First-principles data

indium-doped Al₀.₈₃Sc₀.₁₇N, hexagonal BN-like polymorph with planarity enforced, 12.5% cation-site doping, stress-free, one quasi-random Al34Sc8In6N48 cell by HSE06 on r2SCAN+rVV10 geometries (remark: not checked against measurements) -> energy relative to the wurtzite phase 194.9 meV per formula unit